Calculated properties

compound; theory; remark; result; measured
Zr5Pb3 on GaN(000-1); r²SCAN with HSE06 band edges; this method failed its lab check; "n-type barrier height 0.49 eV; p-type barrier height 2.67 eV"; -
Fe(110) on SnO2(110); r²SCAN+rVV10 with HSE06 band edges; -; n-type barrier height -0.35 eV; -
junction between InAs1−xSbx (x = 0.3125) and InAs1−xSbx (x = 0.5), pseudomorphic on InAs0.6875Sb0.3125(110); HSE06+SOC; a layer has next to no gap; "conduction band discontinuity ΔEc (positive if higher in InAs0.5Sb0.5) 0.255 eV; valence band discontinuity ΔEv (positive if higher in InAs0.6875Sb0.3125) -0.153 eV; calculated band gap of InAs0.6875Sb0.3125 0.000 eV; calculated band gap of InAs0.5Sb0.5 0.102 eV"; -
crystalline Zr3WC4/a-ZrO2 interface, with 2 O/nm² at the interface; r2SCAN; a learned potential made the glass; "workfunction of the detached gate metal 4.512 eV; work of separation W_sep without relaxation 4.030 J m⁻²"; -
amorphous Dy2Si2O7 on 3C-SiC; dielectric-dependent PBE0; "a learned potential made the glass; this method failed its lab check; 4f levels left out"; calculated insulator band gap 7.259 eV; -
Ni on Ge(110); r²SCAN with HSE06 band edges; -; "n-type barrier height 0.58 eV; p-type barrier height 0.07 eV"; "Ni on Ge: Schottky barrier for electrons = 0.49 eV (300 K, n-type; average where reported values spread)"
WSi2 on Si(110), with segregated S; r²SCAN with HSE06 band edges; this method failed its lab check; "n-type barrier height 0.30 eV; p-type barrier height 0.82 eV"; -
ZnTe(001) covered by MoSi2; r2SCAN; -; interfacial energy γ 2.36 J m⁻²; -
crystalline Mo3ZrC4/a-HfSiO4 interface, with 4.5 O/nm² at the interface; r2SCAN; "a learned potential made the glass; this method failed its lab check"; gate electrode EWF 4.395 eV; -
Pd13Te3(100) on an As2Se3(010) substrate; r²SCAN+rVV10 with HSE06 band edges; this method failed a lab check: a barrier's change between two metals on one substrate; "n-type barrier height 1.08 eV; p-type barrier height 0.88 eV"; -
PdHg(101)/LiH(100); r²SCAN+rVV10; -; "shortest interatomic distance across the interface 1.74 Å; dipole-induced potential shift at the interface 1.56 eV"; -
HfTe2(0001) on a Ca3AsN(110) substrate; r²SCAN+rVV10 with HSE06 band edges; this method failed a lab check: a barrier's change between two metals on one substrate; "n-type barrier height 1.59 eV; p-type barrier height 0.04 eV"; -